Crystal  Symmetry  Case  Method  Remark  Result
Ge(100)-(2×1) with one OH and one H coadsorbed on each dimer in a non-alternating arrangement along the row  -  N atom (in C4H13N2Si; bonded to 2 C and Si) of the adsorbed product of the step O-H* + SiH(NMe2)3 → O-SiH(NMe2)2* + HNMe2, adsorption density 0.78 nm⁻²  PBEsol ΔSCF on r2SCAN+rVV10 geometries  not checked against measurements; the product may have lower forms  N 1s core-level shift (CLS) referenced to N with 2 C and one Si as bonded neighbors in the free tris(dimethylamino)silane (3DMAS) molecule -0.78 eV
monoclinic WO₃  P2₁/c, #14  Au at the W position (Au_W)  r2SCAN with HSE06 band edges  spin-orbit coupling matters here, and is left out; less sure for a partly filled d or f shell; the host's gap is unsure  (0/-) CTL above the VBM 1.43 eV; (0/-) CTL below the CBM 1.68 eV; (-/3-) CTL above the VBM 1.88 eV; (-/3-) CTL below the CBM 1.23 eV
Nb_4 cluster on uncovered β-Mo₂N(001)  -  most stable configuration found, no reaction with the surface  RPBE  the same calculation in r2SCAN+rVV10 missed its lab check; rests on an intact structure that is metastable against reacting with the surface  energy cost of splitting off one atom as an isolated adatom 1.69 eV; energy cost of dividing into two surface-bound clusters with 2 and 2 atoms 1.94 eV
substitutional nitrogen impurity (N_O) in an amorphous oxide of Ga and Zn in the atomic ratio 1:2  -  site average  r²SCAN  a learned potential made the glass; not checked against measurements, and a related check on crystals missed; the RPA puts such levels lower in energy  (+/-) CTL below the CBM 1.01 eV
aqueous oxidation of the Si-Si bond of SiF3-SiH2BH3⁻ (a cluster model of boron-doped silicon) by H2O2  -  1 M etchant, +3 explicit H2O, multi-step oxidation  LC-ωPBE-D3(BJ)/SMD//B3LYP-D4  this method missed its lab check; the change with temperature is unreliable  log10(k_Eyring/s⁻¹) per bond at 80 °C with 1 mol/L etchant -4.8
Y at an W site in a-W₄N  -  site average  r²SCAN  not checked against measurements; a learned potential made the glass  E_f of the substitutional defect relative to bulk Y and bulk W 1.34 eV
cubic ScAl  Pm-3m, #221  vanadium at the Sc position  r²SCAN  not checked against measurements  defect formation energy of dissolved V, chemical potentials fixed by bulk V and bulk Sc 1.20 eV
zinc blende ZnO with Na on 25% of the cation sites and In on 25% of the cation sites  -  stress-free, one quasi-random Zn24Na12In12O48 cell  DFT-LDA  not checked against measurements  unit-cell parameter a 4.703 Å
grain boundary diffusion of Pt along the Σ3(111)[1-10] symmetric tilt boundary of fcc Cu  -  -  GGA-PBEsol  the same calculation in r2SCAN missed its lab check  sum of migration energy along [1-10] and any defect formation energy 2.35 eV; sum of migration energy along [11-2] and any defect formation energy 2.35 eV; activation energy in the easiest direction minus the bulk value -0.08 eV; effective boundary activation energy with segregation, Qgb + E_seg, minus the bulk activation energy (lowest-Q direction) -0.06 eV
near-interface N vacancy complexed with 2 H atoms at Si₂N₂O/Si(001)  -  at a depth of 0.2 Å in the Si from interface 1  r²SCAN  one site in one model; the defect moves or rebonds away from this site; the passivant doesn't stay bonded at the defect; not checked against measurements  energy required to remove 2 H as free atoms, with the charge staying at +1 5.16 eV; binding energy vs. 2 free H atoms (bound if > 0), Fermi energy at the valence-band maximum of Si 5.16 eV
interstitial C near the interface of nitrided SiO2 on 4H-SiC(11-20)  -  7.3 Å into the 4H-SiC from interface 2, bonded to 1 C + 2 Si at charge +2, bonded to 1 C + 3 Si at charge -2  HISS  one site in one model; shallow levels aren't counted  stable charge state at the VBM of 4H-SiC 2 e; most stable charge state when EF lies at the CBM of 4H-SiC -2 e
hydroxylated (0001) surface of α-quartz SiO₂ (geminal silanols, 9.7 OH/nm²)  -  ordered monolayer of the silanetriol C11H27NO3Si (O-H* + R-Si(OH)3 → O-Si(OH)2R* + H2O, R = 11-aminoundecyl), 4.87 molecules/nm², 1 per cell  r2SCAN+rVV10 on rev-vdW-DF2 geometries  not checked against measurements; the silanes aren't cross-linked; includes a rearrangement of the surface  monolayer formation energy per molecule from the uncoated substrate and the vapor (negative values favorable) -1.51 eV
orthorhombic HfO₂ (Pca21, No. 29) with 12.5% of its cations replaced by La, one (001) cation plane being filled before the adjacent one is started, and 3.12% of its O sites left vacant to balance the charge  -  σ = 0, Hf₂₈La₄O₆₂ cell, uniform +P → tetragonal → −P switching  HSE06 on r2SCAN+rVV10 geometries  not checked against measurements; the polar phase is strongly distorted; the tetragonal structure is no minimum here, so the path may pass by others  ferroelectric switching barrier 99.6 meV per formula unit
isolated Nb atom on pristine Pnma-NiSi(010) (b < a, c)  -  -  transition-state theory on rev-vdW-DF2 with r2SCAN+rVV10's prefactor  the same calculation in r2SCAN+rVV10 missed its lab check on barriers; the adatom is only metastable, as it can enter the surface; the thin slab distorts; the surface is metastable, as it has a lower form  per-path rate constant for hopping in the lowest-barrier direction at 25 °C 1.5e-21 s⁻¹; per-path rate constant for hopping in the lowest-barrier direction at 100 °C 8.5e-15 s⁻¹; per-path rate constant for hopping in the lowest-barrier direction at 250 °C 4.4e-07 s⁻¹; per-path rate constant for hopping in the lowest-barrier direction at 400 °C 0.0083 s⁻¹
M-phase (P21/c) HfO₂ (001) film with 2 layers of metal ions and vacuum on both sides  -  2 H₂O adsorbed on each surface per 26 Å² cell  r2SCAN+rVV10  this method missed its lab check; the bare film is only metastable  mean H₂O uptake energy per molecule, relative to the adsorbate-free film (negative if downhill) -1.885 eV
amorphous In-Ga-Zn oxide (In:Ga:Zn = 3:2:1)  -  In atom (neighbours O at 2.13, 2.13, 2.14, 2.16, 2.17 and 2.35 Å; nearest metal Ga at 2.98 Å; 2.5 Å from the defect) at interstitial H (charge +1; as a hydroxyl; nearest metals In at 2.5 Å, In at 2.5 Å, In at 2.6 Å, In at 3.1 Å and Ga at 3.3 Å)  HSE06 ΔSCF on r2SCAN geometries  not checked against measurements; a learned potential made the glass; without the cell's charged background, about 0.2 eV higher per unit of positive charge  In 3d chemical shift in binding energy, referenced to the average of all In sites in the defect-free film 0.03 eV
cubic Ir  Fm-3m, #225  [1-12] step on the (110) surface, no reconstruction, monolayer-high  RPBE on rescaled PBEsol geometries  not checked against measurements; not converged with the slab's thickness or the k-mesh; not resolved from the numerical error  step-step repulsion strength A (energy per length A/w² at step spacing w) 494 meV Å
C-doped AlAs (F-43m, 6.8×10²⁰ cm⁻³, 3.12% of As sites substituted)  -  regularly spaced neutral dopants, constrained to the pristine r2SCAN cell, no SO coupling  TASK on r2SCAN geometries  not checked against measurements  Fermi level position below the valence band maximum 0.129 eV; conduction band minimum relative to the Fermi level 2.545 eV
amorphous InZnO_x (In/Zn = 5/1)  -  In atom (bonded to 5 O; 2.26 Å from the defect) at an O vacancy with one H 4.1 Å away (charge +1; as H on metal; the missing O was bonded to 4 In; the metals nearest to the vacant site are In at 2.2 Å, In at 2.3 Å, In at 2.5 Å, In at 2.7 Å and Zn at 2.9 Å)  HSE06 on r2SCAN geometries  such values missed their lab check, which had only other elements; a learned potential made the glass  ¹¹⁵In quadrupole coupling C_Q (eQV_zz/h) -208 MHz
β-Ga₂O₃  -  Co at the Ga position (Co_Ga), 6-fold O-coordinated Ga site, mean distance 2.00 Å, total magnetic moment 1 μB for q = +1 and 0 μB for q = 0  DD-r2SCAN + one-dimensional multiphonon theory with HSE06 coupling  the spin is unsure; a lower electronic state was found; the host also self-traps holes; such values missed their lab check badly, and real capture can be far faster  σp (direct multiphonon, 300 K, q = 0) 6e-18 cm²
rutile SnO₂  P4₂/mnm, #136  Mg at the Sn position (Mg_Sn), spin-polarized, total moment 1 μB at charge state -1 and 0 μB at charge state -2  HSE  such values missed their lab check  Franck–Condon energy EFC in final charge state -1, from the ground-state geometry of initial charge state -2 0.78 eV; Huang–Rhys factor in charge state -1, starting from the geometry of charge state -2 22; 1D effective phonon energy ħΩ, charge -1, -1/-2 CCD 27 meV; Franck–Condon energy EFC in final charge state -2, from the ground-state geometry of initial charge state -1 1.29 eV; Huang–Rhys factor in charge state -2, starting from the geometry of charge state -1 34; 1D effective phonon energy ħΩ, charge -2, -1/-2 CCD 33 meV
ligand-exchange intermediate for WH(O)F₃(g) + BH₃(g) → WH₂(O)F₂(g) + BH₂F(g)  -  spin multiplicity 1, containing both the breaking and the forming bonds  ωB97M-V//ωB97X-D3(BJ) (ωB97X-V for some structures)  not checked against measurements  relative enthalpy ΔH at 298 K (isolated reactants taken as zero) -54.9 kJ mol⁻¹
zinc-blende InP  F-43m  Ni on In's site, net spin 3 μB at charge 0 and 2 μB at charge -1  r²SCAN  from an extrapolated curve; such barriers missed their lab check, and real ones can be far lower  classical electron trapping barrier from configuration-coordinate potential energy curves, defect charge 0 before capture 0.43 eV
near-interface V_Ge for HfO₂/SiO₂ on Si₀.₇₅Ge₀.₂₅(001) with the in-plane lattice constant of Si  -  depth 4.5 Å into Si₀.₇₅Ge₀.₂₅ from interface 4 (bottom Si₀.₇₅Ge₀.₂₅(001)/SiO₂ interface), bonded to 1 Ge and 3 Si  HSE  one site in one model; a nearby site is lower; a lower state of another sort isn't counted; not converged with the cell's size; this method missed its lab check  ε(-1/-2) − E_VBM, Si₀.₇₅Ge₀.₂₅ 0.59 eV; (-1/-2) charge transition level below the CBM of Si₀.₇₅Ge₀.₂₅ 0.32 eV; (-1/-2) charge transition level above the a-HfO₂ VBM 4.08 eV; conduction band minimum of amorphous HfO₂ minus the (-1/-2) charge transition level 1.48 eV; (-1/-2) charge transition level above the a-SiO₂ VBM 4.64 eV; conduction band minimum of amorphous SiO₂ minus the (-1/-2) charge transition level 2.83 eV